Simulation summary

crystal  space group  theory  absorption of a small sphere in water (400 to 700 nm) [μm²/μm³]  absorption of a small sphere in water (700 to 1350 nm) [μm²/μm³]
monoclinic Sr₂NiIn₂  C2/m  r2SCAN  29  6.3